Relaxed structures from a DFT study of the reaction Si(SiH3)4(g) → Si(SiH3)3* + SiH3* (dissociative adsorption) at two bonded surface atoms (bare Si and bare Si) on otherwise H-covered Si(110)

They can include metastable forms, forms that only their symmetry keeps from distorting, and reference structures, such as a clean host or a free molecule. Many lattices were held, and may come from another functional. Learned potentials proposed many of the starting structures, and made any amorphous part.

A slab (34 H and 65 Si atoms), relaxed in r2SCAN+rVV10 with the first 24 atoms held:
99
Lattice="11.5311 0 0 0 10.8716 0 0 0 30" pbc="T T F"
H 0 0.499 6
H 3.844 0.499 6
H 7.687 0.499 6
H 1.922 3.578 6
H 5.766 3.578 6
H 9.609 3.578 6
H 0 5.934 6
H 3.844 5.934 6
H 7.687 5.934 6
H 1.922 9.014 6
H 5.766 9.014 6
H 9.609 9.014 6
Si 0 1.359 7.217
Si 3.844 1.359 7.217
Si 7.687 1.359 7.217
Si 1.922 2.718 7.217
Si 5.766 2.718 7.217
Si 9.609 2.718 7.217
Si 0 6.795 7.217
Si 3.844 6.795 7.217
Si 7.687 6.795 7.217
Si 1.922 8.154 7.217
Si 5.766 8.154 7.217
Si 9.609 8.154 7.217
Si 3.844 0.003 9.135
Si 1.922 4.075 9.125
Si 5.764 4.081 9.127
Si 9.611 4.079 9.128
Si 0.003 5.436 9.13
Si 3.84 5.436 9.128
Si 7.688 5.435 9.129
Si 1.924 9.516 9.127
Si 5.762 9.514 9.127
Si 9.609 9.513 9.127
Si 0 10.869 9.127
Si 7.686 10.868 9.125
Si 0.005 1.354 11.045
Si 7.686 1.357 11.041
Si 1.927 2.711 11.035
Si 5.755 2.705 11.036
Si 9.613 2.71 11.038
Si 0.007 6.798 11.048
Si 3.84 6.804 11.039
Si 7.683 6.799 11.044
Si 9.613 8.15 11.042
Si 5.762 8.159 11.047
Si 3.84 1.339 11.074
Si 1.924 8.169 11.052
Si 5.753 4.105 12.944
Si 9.615 4.074 12.949
Si 3.819 5.439 12.949
Si 7.689 10.846 12.944
Si 0.009 0.006 12.973
Si 3.858 0.047 13.049
Si 1.921 4.053 12.956
Si 0.01 5.427 12.959
Si 7.697 5.429 12.959
Si 1.943 9.532 12.974
Si 5.748 9.515 12.968
Si 9.625 9.509 12.96
Si 5.607 2.45 14.598
Si 7.682 1.368 14.842
Si 2.009 2.659 14.838
Si 0.022 1.392 14.874
Si 9.609 2.715 14.859
Si 0.006 6.795 14.868
Si 3.834 6.802 14.861
Si 7.691 6.798 14.861
Si 5.765 8.132 14.868
Si 9.615 8.137 14.867
Si 1.918 8.151 14.873
Si 3.791 1.13 15.172
H 1.967 3.6 16.005
H 5.574 3.627 15.955
H -0.001 0.509 16.082
H 7.636 0.508 16.062
H 9.581 3.59 16.072
H 0.006 5.928 16.087
H 3.824 5.919 16.071
H 7.703 5.917 16.073
H 1.915 8.999 16.103
H 5.775 8.983 16.094
H 9.606 9.006 16.084
Si 5.857 3.669 17.489
H 7.278 3.257 17.596
H 5.994 10.654 17.725
H 5.728 5.12 17.775
H 1.364 2.08 18.034
H 3.633 10.203 18.155
H 2.029 4.387 18.452
Si 4.844 0.045 18.617
Si 4.459 2.348 18.789
Si 2.204 2.974 18.866
H 5.194 10.431 19.983
H 1.782 2.839 20.285
Si 5.322 2.977 20.886
H 6.767 2.642 20.975
H 5.161 4.434 21.123
H 4.593 2.235 21.944

A slab (34 H and 65 Si atoms), relaxed in r2SCAN+rVV10 with the first 24 atoms held:
99
Lattice="11.5311 0 0 0 10.8716 0 0 0 30" pbc="T T F"
H 0 0.499 6
H 3.844 0.499 6
H 7.687 0.499 6
H 1.922 3.578 6
H 5.766 3.578 6
H 9.609 3.578 6
H 0 5.934 6
H 3.844 5.934 6
H 7.687 5.934 6
H 1.922 9.014 6
H 5.766 9.014 6
H 9.609 9.014 6
Si 0 1.359 7.217
Si 3.844 1.359 7.217
Si 7.687 1.359 7.217
Si 1.922 2.718 7.217
Si 5.766 2.718 7.217
Si 9.609 2.718 7.217
Si 0 6.795 7.217
Si 3.844 6.795 7.217
Si 7.687 6.795 7.217
Si 1.922 8.154 7.217
Si 5.766 8.154 7.217
Si 9.609 8.154 7.217
Si 0.001 -0.001 9.128
Si 3.842 0.004 9.135
Si 1.924 4.073 9.128
Si 5.765 4.081 9.128
Si 9.613 4.08 9.128
Si 0.007 5.434 9.129
Si 3.84 5.434 9.128
Si 7.688 5.434 9.129
Si 1.923 9.516 9.128
Si 5.76 9.514 9.126
Si 9.61 9.514 9.126
Si 7.685 10.867 9.12
Si 0.006 1.358 11.047
Si 7.689 1.361 11.028
Si 1.928 2.717 11.046
Si 5.756 2.709 11.043
Si 9.614 2.713 11.039
Si 0.008 6.792 11.048
Si 3.836 6.799 11.041
Si 7.683 6.798 11.043
Si 9.615 8.141 11.034
Si 5.757 8.153 11.042
Si 3.84 1.344 11.073
Si 1.923 8.168 11.054
Si 9.632 9.496 12.947
Si 7.698 10.825 12.904
Si 0.007 0 12.967
Si 3.86 0.053 13.046
Si 1.918 4.056 12.976
Si 5.752 4.117 12.952
Si 9.611 4.072 12.958
Si 0.006 5.429 12.966
Si 3.817 5.448 12.964
Si 7.698 5.436 12.963
Si 1.946 9.535 12.973
Si 5.747 9.516 12.954
Si 5.618 2.443 14.587
Si 7.676 1.333 14.788
Si 0.007 1.374 14.873
Si 1.984 2.654 14.857
Si 9.592 2.694 14.859
Si 0.008 6.802 14.871
Si 3.846 6.827 14.871
Si 7.693 6.806 14.865
Si 9.617 8.143 14.865
Si 1.918 8.162 14.878
Si 5.779 8.155 14.864
Si 3.787 1.142 15.165
H 7.587 0.459 15.997
H 5.983 3.457 15.986
H 11.514 0.494 16.083
H 1.899 3.556 16.052
H 9.532 3.553 16.083
H 0.005 5.936 16.09
H 3.855 5.946 16.081
H 7.688 5.929 16.079
H 1.904 9.019 16.103
H 5.809 9.024 16.079
H 9.61 9.026 16.073
H 3.993 3.779 17.305
Si 5.42 3.42 17.446
H 4.163 9.74 17.672
H 6.184 4.576 17.993
H 7.873 10.096 18.085
H 8.88 1.437 18.172
H 2.676 0.682 18.381
Si 3.95 10.839 18.636
Si 5.721 1.497 18.711
Si 7.862 0.538 18.771
H 3.891 10.255 20.008
H 8.202 0.328 20.203
Si 5.528 2.567 20.797
H 4.364 3.492 20.808
H 6.753 3.354 21.092
H 5.336 1.545 21.856

A slab (34 H and 65 Si atoms), relaxed in r2SCAN+rVV10 with the first 24 atoms held:
99
Lattice="11.5311 0 0 0 10.8716 0 0 0 30" pbc="T T F"
H 0 0.499 6
H 3.844 0.499 6
H 7.687 0.499 6
H 1.922 3.578 6
H 5.766 3.578 6
H 9.609 3.578 6
H 0 5.934 6
H 3.844 5.934 6
H 7.687 5.934 6
H 1.922 9.014 6
H 5.766 9.014 6
H 9.609 9.014 6
Si 0 1.359 7.217
Si 3.844 1.359 7.217
Si 7.687 1.359 7.217
Si 1.922 2.718 7.217
Si 5.766 2.718 7.217
Si 9.609 2.718 7.217
Si 0 6.795 7.217
Si 3.844 6.795 7.217
Si 7.687 6.795 7.217
Si 1.922 8.154 7.217
Si 5.766 8.154 7.217
Si 9.609 8.154 7.217
Si 3.843 0.002 9.133
Si 1.923 4.075 9.126
Si 5.765 4.082 9.126
Si 9.611 4.078 9.128
Si 0.004 5.436 9.13
Si 3.841 5.435 9.127
Si 7.689 5.435 9.129
Si 1.923 9.515 9.127
Si 5.763 9.514 9.127
Si 9.609 9.513 9.128
Si 0 10.869 9.127
Si 7.686 10.868 9.126
Si 0.006 1.354 11.044
Si 7.687 1.356 11.044
Si 1.928 2.712 11.037
Si 5.756 2.704 11.035
Si 9.613 2.709 11.038
Si 0.007 6.797 11.05
Si 3.84 6.804 11.037
Si 7.683 6.797 11.044
Si 9.612 8.149 11.043
Si 5.762 8.158 11.046
Si 3.84 1.34 11.07
Si 1.925 8.169 11.052
Si 5.751 4.105 12.943
Si 3.817 5.439 12.948
Si 7.69 10.844 12.949
Si 0.01 0.004 12.97
Si 3.864 0.053 13.046
Si 1.92 4.051 12.963
Si 9.615 4.072 12.95
Si 0.01 5.426 12.961
Si 7.697 5.427 12.958
Si 1.948 9.536 12.972
Si 5.749 9.514 12.967
Si 9.627 9.508 12.96
Si 5.598 2.445 14.589
Si 7.673 1.369 14.846
Si 2.006 2.654 14.845
Si 0.02 1.385 14.871
Si 9.609 2.71 14.859
Si 0.007 6.797 14.868
Si 3.832 6.803 14.859
Si 7.693 6.798 14.858
Si 5.766 8.129 14.865
Si 9.616 8.138 14.867
Si 1.918 8.155 14.871
Si 3.79 1.123 15.176
H 1.954 3.576 16.027
H 5.581 3.629 15.966
H 7.612 0.516 16.075
H 11.526 0.501 16.078
H 9.593 3.587 16.07
H 0.009 5.932 16.088
H 3.814 5.918 16.066
H 7.709 5.919 16.071
H 1.914 9.002 16.102
H 5.781 8.98 16.091
H 9.602 9.006 16.084
H 7.427 3.533 17.497
Si 5.967 3.783 17.463
H 5.685 5.218 17.72
H 5.526 10.307 17.757
H 1.874 1.52 17.901
H 2.042 3.825 18.667
Si 2.49 2.429 18.894
Si 4.827 2.353 18.893
Si 5.809 0.238 18.966
H 7.276 0.414 19.125
H 5.283 10.411 20.167
H 2.071 2.015 20.259
Si 5.44 3.391 20.912
H 6.873 3.787 20.886
H 4.619 4.609 21.129
H 5.224 2.455 22.044

A slab (34 H and 65 Si atoms), relaxed in r2SCAN+rVV10 with the first 24 atoms held:
99
Lattice="11.5311 0 0 0 10.8716 0 0 0 30" pbc="T T F"
H 0 0.499 6
H 3.844 0.499 6
H 7.687 0.499 6
H 1.922 3.578 6
H 5.766 3.578 6
H 9.609 3.578 6
H 0 5.934 6
H 3.844 5.934 6
H 7.687 5.934 6
H 1.922 9.014 6
H 5.766 9.014 6
H 9.609 9.014 6
Si 0 1.359 7.217
Si 3.844 1.359 7.217
Si 7.687 1.359 7.217
Si 1.922 2.718 7.217
Si 5.766 2.718 7.217
Si 9.609 2.718 7.217
Si 0 6.795 7.217
Si 3.844 6.795 7.217
Si 7.687 6.795 7.217
Si 1.922 8.154 7.217
Si 5.766 8.154 7.217
Si 9.609 8.154 7.217
Si 3.846 0.004 9.137
Si 7.682 0.001 9.126
Si 1.926 4.078 9.123
Si 9.609 4.079 9.124
Si 0.002 5.434 9.125
Si 3.847 5.435 9.13
Si 7.682 5.429 9.117
Si 1.927 9.514 9.128
Si 5.763 9.516 9.124
Si 9.607 9.517 9.126
Si 0.003 10.866 9.123
Si 5.762 4.068 9.151
Si 0.009 1.357 11.034
Si 7.681 1.36 11.043
Si 1.93 2.716 11.033
Si 9.612 2.7 11.025
Si 0 6.801 11.037
Si 3.848 6.797 11.047
Si 7.68 6.796 11.018
Si 1.926 8.157 11.047
Si 5.762 8.16 11.04
Si 9.606 8.154 11.04
Si 3.846 1.35 11.073
Si 5.759 2.72 11.099
Si 1.926 4.084 12.936
Si 9.61 4.059 12.93
Si 7.694 5.411 12.905
Si 11.524 5.42 12.934
Si 0.001 0.008 12.957
Si 3.843 0 13.012
Si 7.686 0.003 12.958
Si 5.757 4.08 13.046
Si 3.844 5.454 12.978
Si 1.917 9.514 12.97
Si 5.769 9.51 12.967
Si 9.613 9.521 12.955
Si 1.92 2.728 14.84
Si 7.733 6.777 14.781
Si 11.523 6.766 14.845
Si 9.627 8.138 14.847
Si 7.68 1.374 14.865
Si 11.527 1.384 14.86
Si 9.601 2.721 14.855
Si 3.847 6.831 14.89
Si 1.89 8.125 14.861
Si 5.819 8.113 14.856
Si 3.835 1.361 14.95
Si 5.763 2.733 15.016
H 7.788 5.838 15.938
H 1.879 3.652 16.012
H 7.719 0.476 16.06
H 11.518 0.514 16.074
H 9.603 3.617 16.051
H 3.835 5.935 16.086
H 11.514 5.902 16.064
H 1.775 8.984 16.074
H 5.954 8.98 16.059
H 9.603 8.981 16.081
H 3.977 9.584 16.828
Si 3.605 0.137 16.965
Si 5.793 3.554 17.261
H 2.195 0.214 17.42
H 6.02 6.809 17.529
H 4.476 0.722 18.012
H 2.722 2.622 18.013
H 8.601 2.315 18.109
Si 6.562 5.582 18.164
H 3.148 4.964 18.324
H 8.042 5.672 18.256
Si 3.748 3.608 18.428
H 6.84 0.72 18.51
Si 7.189 2.161 18.545
H 6.029 5.524 19.555
H 7.081 2.642 19.948
H 4.082 3.35 19.853

A slab (34 H and 65 Si atoms), relaxed in r2SCAN+rVV10 with the first 24 atoms held:
99
Lattice="11.5311 0 0 0 10.8716 0 0 0 30" pbc="T T F"
H 0 0.499 6
H 3.844 0.499 6
H 7.687 0.499 6
H 1.922 3.578 6
H 5.766 3.578 6
H 9.609 3.578 6
H 0 5.934 6
H 3.844 5.934 6
H 7.687 5.934 6
H 1.922 9.014 6
H 5.766 9.014 6
H 9.609 9.014 6
Si 0 1.359 7.217
Si 3.844 1.359 7.217
Si 7.687 1.359 7.217
Si 1.922 2.718 7.217
Si 5.766 2.718 7.217
Si 9.609 2.718 7.217
Si 0 6.795 7.217
Si 3.844 6.795 7.217
Si 7.687 6.795 7.217
Si 1.922 8.154 7.217
Si 5.766 8.154 7.217
Si 9.609 8.154 7.217
Si 7.687 0.001 9.124
Si 1.924 4.08 9.126
Si 5.765 4.074 9.135
Si 9.609 4.08 9.127
Si 0 5.435 9.128
Si 3.847 5.434 9.127
Si 7.685 5.433 9.128
Si 1.922 9.513 9.129
Si 5.767 9.513 9.127
Si 9.607 9.513 9.129
Si 0 10.87 9.128
Si 3.845 10.869 9.126
Si 3.854 1.372 11.037
Si 7.683 1.366 11.032
Si 11.529 1.366 11.039
Si 1.923 2.721 11.043
Si 9.606 2.722 11.044
Si 3.85 6.788 11.047
Si 11.528 6.797 11.045
Si 1.927 8.147 11.043
Si 5.771 8.144 11.038
Si 9.604 8.151 11.047
Si 5.77 2.737 11.072
Si 7.688 6.781 11.054
Si 1.921 4.103 12.947
Si 3.858 10.838 12.941
Si 7.69 0.02 12.95
Si 11.527 0 12.95
Si 5.755 4.027 13.048
Si 9.602 4.069 12.973
Si 3.865 5.432 12.969
Si 7.668 5.416 12.975
Si 11.516 5.44 12.965
Si 1.913 9.515 12.957
Si 5.793 9.506 12.95
Si 9.601 9.518 12.96
Si 4 1.623 14.592
Si 7.607 1.408 14.834
Si 1.928 2.707 14.841
Si 0.002 1.358 14.861
Si 9.59 2.682 14.873
Si 3.848 6.816 14.867
Si 7.694 6.795 14.876
Si 11.527 6.812 14.872
Si 1.922 8.149 14.862
Si 5.779 8.146 14.866
Si 9.604 8.153 14.871
Si 5.821 2.933 15.164
H 4.003 0.446 15.95
H 7.643 0.467 16.001
H 0.03 0.485 16.075
H 1.985 3.56 16.066
H 9.611 3.565 16.08
H 0.005 5.944 16.088
H 7.695 5.94 16.103
H 3.836 5.962 16.092
H 1.919 9.032 16.073
H 5.788 9.034 16.072
H 9.605 9.025 16.086
Si 3.752 0.451 17.491
H 2.327 0.848 17.607
H 3.486 4.345 17.802
H 3.901 9.882 17.816
H 8.222 2.143 17.926
H 5.867 4.839 18.009
H 7.647 10.711 18.475
Si 4.717 4.111 18.59
Si 5.149 1.816 18.742
Si 7.423 1.266 18.812
H 4.48 4.611 19.974
H 7.852 1.495 20.217
Si 4.349 1.192 20.865
H 2.892 1.457 20.979
H 4.588 10.624 21.143
H 5.066 2.003 21.879

A slab (34 H and 65 Si atoms), relaxed in r2SCAN+rVV10 with the first 24 atoms held:
99
Lattice="11.5311 0 0 0 10.8716 0 0 0 30" pbc="T T F"
H 0 0.499 6
H 3.844 0.499 6
H 7.687 0.499 6
H 1.922 3.578 6
H 5.766 3.578 6
H 9.609 3.578 6
H 0 5.934 6
H 3.844 5.934 6
H 7.687 5.934 6
H 1.922 9.014 6
H 5.766 9.014 6
H 9.609 9.014 6
Si 0 1.359 7.217
Si 3.844 1.359 7.217
Si 7.687 1.359 7.217
Si 1.922 2.718 7.217
Si 5.766 2.718 7.217
Si 9.609 2.718 7.217
Si 0 6.795 7.217
Si 3.844 6.795 7.217
Si 7.687 6.795 7.217
Si 1.922 8.154 7.217
Si 5.766 8.154 7.217
Si 9.609 8.154 7.217
Si 3.847 0.003 9.133
Si 7.682 0 9.127
Si 1.925 4.077 9.129
Si 9.61 4.081 9.12
Si 0.002 5.435 9.125
Si 3.846 5.433 9.127
Si 7.684 5.431 9.121
Si 1.927 9.514 9.127
Si 5.764 9.514 9.121
Si 9.609 9.517 9.127
Si 0.005 10.868 9.124
Si 5.763 4.07 9.153
Si 0.008 1.361 11.035
Si 7.678 1.362 11.042
Si 1.932 2.717 11.047
Si 9.609 2.7 11.016
Si 0.002 6.799 11.04
Si 3.847 6.794 11.04
Si 7.688 6.794 11.029
Si 1.928 8.157 11.047
Si 5.766 8.154 11.031
Si 9.608 8.157 11.042
Si 3.85 1.355 11.061
Si 5.76 2.727 11.104
Si 9.608 4.046 12.924
Si 7.702 5.414 12.926
Si 11.523 5.403 12.93
Si 5.774 9.507 12.948
Si 0.001 0.009 12.954
Si 3.855 0.004 12.991
Si 7.68 0.013 12.96
Si 1.931 4.074 12.967
Si 3.843 5.457 12.973
Si 1.92 9.524 12.964
Si 9.609 9.528 12.955
Si 5.763 4.091 13.056
Si 9.605 2.703 14.845
Si 7.734 6.773 14.813
Si 11.506 6.757 14.828
Si 1.859 8.13 14.848
Si 5.82 8.117 14.839
Si 9.622 8.143 14.843
Si 0 1.366 14.869
Si 3.858 1.363 14.924
Si 7.667 1.375 14.881
Si 1.928 2.704 14.88
Si 3.83 6.855 14.866
Si 5.76 2.762 15.04
H 9.623 3.624 16.02
H 3.791 5.932 16.04
H 7.792 5.877 16.007
H 5.97 9.018 16.014
H 7.708 0.465 16.065
H 11.522 0.487 16.079
H 1.917 3.583 16.088
H 11.503 5.905 16.056
H 1.698 8.974 16.065
H 9.624 8.984 16.078
H 3.794 9.453 16.558
Si 3.921 0.019 16.86
Si 5.877 3.696 17.266
H 5.989 7.027 17.285
H 5.238 0.218 17.518
H 2.828 0.386 17.794
H 8.551 1.988 17.995
Si 5.531 5.876 18.093
H 8.869 4.372 18.229
H 2.97 2.897 18.444
Si 7.897 3.261 18.39
H 4.108 6.095 18.458
Si 4.38 2.898 18.908
H 6.328 5.872 19.351
H 4.714 1.577 19.488
H 7.54 3.17 19.831
H 4.497 3.898 20.002

A slab (34 H and 65 Si atoms), relaxed in r2SCAN+rVV10 with the first 24 atoms held:
99
Lattice="11.5311 0 0 0 10.8716 0 0 0 30" pbc="T T F"
H 0 0.499 6
H 3.844 0.499 6
H 7.687 0.499 6
H 1.922 3.578 6
H 5.766 3.578 6
H 9.609 3.578 6
H 0 5.934 6
H 3.844 5.934 6
H 7.687 5.934 6
H 1.922 9.014 6
H 5.766 9.014 6
H 9.609 9.014 6
Si 0 1.359 7.217
Si 3.844 1.359 7.217
Si 7.687 1.359 7.217
Si 1.922 2.718 7.217
Si 5.766 2.718 7.217
Si 9.609 2.718 7.217
Si 0 6.795 7.217
Si 3.844 6.795 7.217
Si 7.687 6.795 7.217
Si 1.922 8.154 7.217
Si 5.766 8.154 7.217
Si 9.609 8.154 7.217
Si 7.686 0 9.123
Si 1.924 4.08 9.124
Si 5.766 4.074 9.134
Si 9.61 4.079 9.127
Si 0.001 5.434 9.127
Si 3.847 5.433 9.128
Si 7.686 5.432 9.127
Si 1.92 9.512 9.129
Si 5.768 9.511 9.127
Si 9.605 9.51 9.13
Si 3.844 10.866 9.126
Si 11.528 10.869 9.127
Si 3.854 1.372 11.035
Si 7.682 1.363 11.032
Si 11.528 1.364 11.039
Si 1.922 2.719 11.04
Si 9.605 2.72 11.043
Si 3.847 6.788 11.048
Si 11.529 6.794 11.044
Si 1.925 8.147 11.043
Si 5.769 8.142 11.038
Si 9.603 8.146 11.048
Si 5.77 2.737 11.073
Si 7.685 6.777 11.054
Si 1.92 4.099 12.945
Si 5.793 9.505 12.948
Si 3.86 10.84 12.939
Si 11.526 10.87 12.949
Si 7.69 0.02 12.951
Si 5.748 4.027 13.049
Si 9.598 4.067 12.972
Si 3.86 5.433 12.971
Si 7.664 5.413 12.976
Si 11.513 5.435 12.962
Si 1.914 9.516 12.957
Si 9.601 9.516 12.958
Si 4.005 1.624 14.59
Si 7.6 1.414 14.83
Si 1.929 2.703 14.841
Si 0 1.357 14.859
Si 9.587 2.681 14.873
Si 3.843 6.816 14.872
Si 7.691 6.794 14.877
Si 11.524 6.808 14.868
Si 1.916 8.148 14.86
Si 5.776 8.145 14.863
Si 9.603 8.15 14.868
Si 5.819 2.944 15.173
H 4.046 0.421 15.921
H 7.634 0.47 15.994
H 0.027 0.483 16.073
H 1.98 3.561 16.063
H 9.607 3.567 16.079
H 0.003 5.94 16.086
H 7.693 5.944 16.107
H 3.833 5.966 16.1
H 1.9 9.033 16.069
H 5.788 9.033 16.069
H 9.604 9.02 16.085
Si 3.754 0.402 17.451
H 2.344 0.852 17.546
H 3.838 9.822 17.747
H 3.538 4.243 17.772
H 8.235 2.088 17.931
H 5.889 4.758 18.181
H 7.69 10.632 18.437
Si 4.708 3.996 18.645
Si 7.448 1.179 18.797
Si 5.169 1.702 18.751
H 4.363 4.435 20.027
H 7.871 1.389 20.207
Si 4.393 0.971 20.848
H 2.916 1.097 20.942
H 4.759 10.423 21.089
H 5.015 1.813 21.901

A slab (34 H and 65 Si atoms), relaxed in r2SCAN+rVV10 with the first 24 atoms held:
99
Lattice="11.5311 0 0 0 10.8716 0 0 0 30" pbc="T T F"
H 0 0.499 6
H 3.844 0.499 6
H 7.687 0.499 6
H 1.922 3.578 6
H 5.766 3.578 6
H 9.609 3.578 6
H 0 5.934 6
H 3.844 5.934 6
H 7.687 5.934 6
H 1.922 9.014 6
H 5.766 9.014 6
H 9.609 9.014 6
Si 0 1.359 7.217
Si 3.844 1.359 7.217
Si 7.687 1.359 7.217
Si 1.922 2.718 7.217
Si 5.766 2.718 7.217
Si 9.609 2.718 7.217
Si 0 6.795 7.217
Si 3.844 6.795 7.217
Si 7.687 6.795 7.217
Si 1.922 8.154 7.217
Si 5.766 8.154 7.217
Si 9.609 8.154 7.217
Si 0.001 -0.001 9.128
Si 3.842 0.004 9.136
Si 1.924 4.073 9.127
Si 5.764 4.081 9.129
Si 9.613 4.08 9.128
Si 0.007 5.435 9.129
Si 3.84 5.435 9.128
Si 7.688 5.434 9.129
Si 1.923 9.515 9.128
Si 5.76 9.514 9.127
Si 9.61 9.514 9.126
Si 7.684 10.867 9.12
Si 0.007 1.358 11.046
Si 7.689 1.362 11.028
Si 1.928 2.718 11.046
Si 5.756 2.709 11.043
Si 9.615 2.714 11.039
Si 0.009 6.793 11.048
Si 3.836 6.8 11.041
Si 7.682 6.798 11.043
Si 9.615 8.141 11.034
Si 5.757 8.154 11.044
Si 3.839 1.344 11.074
Si 1.924 8.169 11.055
Si 9.63 9.497 12.947
Si 7.697 10.827 12.905
Si 0.006 0 12.966
Si 3.86 0.055 13.049
Si 1.917 4.056 12.976
Si 5.752 4.117 12.952
Si 9.611 4.072 12.958
Si 0.006 5.429 12.966
Si 3.816 5.448 12.964
Si 7.698 5.436 12.963
Si 1.946 9.536 12.975
Si 5.747 9.518 12.955
Si 5.617 2.445 14.587
Si 7.674 1.335 14.79
Si 0.007 1.373 14.871
Si 1.982 2.653 14.857
Si 9.591 2.694 14.86
Si 0.008 6.803 14.871
Si 3.846 6.827 14.87
Si 7.693 6.808 14.864
Si 9.618 8.144 14.865
Si 1.919 8.162 14.88
Si 5.779 8.154 14.865
Si 3.789 1.143 15.169
H 7.584 0.458 15.997
H 5.977 3.471 15.983
H 11.517 0.492 16.081
H 1.893 3.553 16.052
H 9.536 3.556 16.082
H 0.005 5.936 16.09
H 3.854 5.947 16.081
H 7.692 5.93 16.078
H 1.907 9.018 16.105
H 5.808 9.018 16.083
H 9.608 9.027 16.073
H 3.953 3.786 17.253
Si 5.387 3.473 17.432
H 4.235 9.781 17.726
H 6.108 4.663 17.961
H 8.861 1.612 18.103
H 7.947 10.232 18.163
H 2.705 0.704 18.392
Si 3.989 0.018 18.672
Si 5.727 1.585 18.735
Si 7.903 0.706 18.782
H 3.928 10.326 20.052
H 8.298 0.586 20.211
Si 5.521 2.669 20.81
H 4.263 3.458 20.874
H 6.665 3.591 21.023
H 5.506 1.655 21.894

A slab (34 H and 65 Si atoms), relaxed in r2SCAN+rVV10 with the first 24 atoms held:
99
Lattice="11.5311 0 0 0 10.8716 0 0 0 30" pbc="T T F"
H 0 0.499 6
H 3.844 0.499 6
H 7.687 0.499 6
H 1.922 3.578 6
H 5.766 3.578 6
H 9.609 3.578 6
H 0 5.934 6
H 3.844 5.934 6
H 7.687 5.934 6
H 1.922 9.014 6
H 5.766 9.014 6
H 9.609 9.014 6
Si 0 1.359 7.217
Si 3.844 1.359 7.217
Si 7.687 1.359 7.217
Si 1.922 2.718 7.217
Si 5.766 2.718 7.217
Si 9.609 2.718 7.217
Si 0 6.795 7.217
Si 3.844 6.795 7.217
Si 7.687 6.795 7.217
Si 1.922 8.154 7.217
Si 5.766 8.154 7.217
Si 9.609 8.154 7.217
Si 3.843 0.002 9.133
Si 1.923 4.075 9.126
Si 5.766 4.082 9.126
Si 9.611 4.078 9.128
Si 0.004 5.437 9.13
Si 3.841 5.436 9.127
Si 7.689 5.435 9.129
Si 1.922 9.515 9.127
Si 5.762 9.514 9.127
Si 9.608 9.513 9.128
Si 0 10.869 9.126
Si 7.685 10.868 9.126
Si 0.006 1.355 11.043
Si 7.687 1.356 11.044
Si 1.927 2.713 11.037
Si 5.755 2.703 11.035
Si 9.614 2.709 11.038
Si 0.007 6.798 11.05
Si 3.839 6.804 11.037
Si 7.683 6.798 11.044
Si 9.612 8.15 11.043
Si 5.762 8.158 11.047
Si 3.839 1.34 11.07
Si 1.925 8.17 11.054
Si 5.749 4.105 12.941
Si 3.816 5.44 12.948
Si 7.689 10.845 12.948
Si 0.011 0.005 12.97
Si 3.865 0.053 13.047
Si 1.919 4.052 12.963
Si 9.614 4.073 12.95
Si 0.009 5.427 12.96
Si 7.696 5.428 12.957
Si 1.948 9.536 12.975
Si 5.749 9.513 12.968
Si 9.627 9.51 12.96
Si 5.594 2.442 14.584
Si 7.671 1.37 14.846
Si 2.006 2.653 14.843
Si 0.019 1.386 14.871
Si 9.607 2.711 14.859
Si 0.007 6.798 14.867
Si 3.832 6.803 14.86
Si 7.695 6.8 14.856
Si 5.766 8.129 14.867
Si 9.617 8.14 14.865
Si 1.919 8.155 14.874
Si 3.789 1.12 15.179
H 5.574 3.637 15.949
H 1.958 3.573 16.027
H 7.608 0.516 16.074
H 11.524 0.502 16.079
H 9.589 3.587 16.071
H 0.007 5.931 16.087
H 3.813 5.915 16.064
H 7.714 5.917 16.066
H 1.917 9.001 16.106
H 5.782 8.981 16.092
H 9.604 9.008 16.084
Si 5.972 3.799 17.441
H 7.431 3.54 17.465
H 5.703 5.237 17.687
H 5.493 10.339 17.754
H 1.878 1.554 17.921
H 2.037 3.865 18.68
Si 4.829 2.391 18.891
Si 2.493 2.471 18.908
Si 5.779 0.261 18.969
H 7.247 0.409 19.144
H 5.226 10.442 20.162
H 2.086 2.057 20.277
Si 5.462 3.435 20.899
H 6.9 3.806 20.871
H 4.661 4.667 21.112
H 5.231 2.509 22.037
